DFT results

formula & symmetry & theory & result & expt. \\
\hline
Li4I3Br & Pmn21 & r²SCAN+rVV10 & volume per atom 30.1 Å^3/atom & - \\
Sr2InSbSe5 & Cmc21 & r²SCAN+rVV10 & 4p-projected electron count per Se site in the occupied bands 4.9; Se 4p-band center vs. VBM (occupied states) -2.41 eV & - \\
K3La2SmTe6 & C2/m & r²SCAN+rVV10 shifted to the HSE06 gap & index of refraction at 589 nm for light polarized perpendicular to the ab-plane 2.57; refractive index n along [010] at λ = 589 nm 2.85; refractive index along the a axis at 589 nm 2.85 & - \\
Ba2LuAg5S6 & C2/m & DFT-r2SCAN & calculated band gap 1.69 eV & - \\
Sc4SeS3 & P63/mmc & DFT-r2SCAN & R(450 nm) 18 %; R(550 nm) 64 %; R(633 nm) 77 %; R(650 nm) 78 % & - \\
C30H24F8N4O8 & P-1 & r²SCAN+rVV10 & shortest H–N distance 1.04 Å; shortest C–H distance 1.08 Å; shortest H–O distance 1.12 Å; shortest C–O distance 1.22 Å; shortest C–F distance 1.33 Å; shortest C–N distance 1.34 Å & - \\
KLiSO4 & P63 & DFT-r2SCAN & Pugh's ductility index (B/G) 1.97; longitudinal sound velocity 5.27 km/s; shear-wave speed cs 2.90 km/s; mean sound speed 3.23 km/s; T_Debye 399 K; minimal lattice thermal conductivity (k_min) 1.1 W/m·K & - \\
LaCrAs2 & R-3m & DFT-r2SCAN & 5d-projected electron count per La site in the occupied bands 2.1; 4f-projected electron count per La site in the occupied bands 0.2; occupied La 4f band centre relative to EF -1.90 eV; 3d-projected electron count per Cr site in the occupied bands 4.8; occupied Cr 3d band centre relative to EF -2.41 eV; 4s-projected electron count per As site in the occupied bands 1.5 & - \\
BaCa2Ag3 & P4/mmm & DFT-r2SCAN & barium 5d density of states at the Fermi energy per eV per barium atom 1.13; calcium 3d density of states at the Fermi energy per eV per calcium atom 0.68; silver 4d density of states at the Fermi energy per eV per silver atom 0.029 & - \\
ilmenite sodium bismuthate(V) & R-3 & DFT-HSE06 & calculated Eg (direct) 2.73 eV; calculated band gap in the presence of spin-orbit coupling 2.67 eV; calculated minimum direct band gap with spin-orbit coupling 2.75 eV & band gap = 2.53 eV \\
La4In2C & I41/amd & DFT-r2SCAN & real part of the dielectric constant at a wavelength of 633 nm -3.2; dielectric loss factor ε″ at 633 nm wavelength 22 & - \\
Hf6GeBi2 & P-62m & DFT-r2SCAN & average QTAIM charge of Hf 0.91 e; average QTAIM charge of Ge -2.05 e; average QTAIM charge of Bi -1.70 e & - \\
ScNb4C4 & I4/m & DFT-r2SCAN & resistivity–mean free path product along the worst axis 34.2 ×10⁻¹⁶ Ω m² & - \\
MnPt5P & P4/mmm & DFT-r2SCAN & log-log slope of magnetic moment versus volume 0.23; incompressibility K 227 GPa & - \\
RbKBa2Br6 & R3 & r²SCAN+rVV10 & 4p-projected electron count per Br site in the occupied bands 5.8; Br 4p-band center vs. VBM (occupied states) -0.54 eV & - \\
Ba3Sr4Ca5 & P-1 & DFT-r2SCAN & shortest Ba–Ca distance 3.63 Å; shortest Ca–Ca bond length 3.79 Å; shortest Sr–Sr bond length 3.81 Å; shortest Ba–Sr distance 4.17 Å & - \\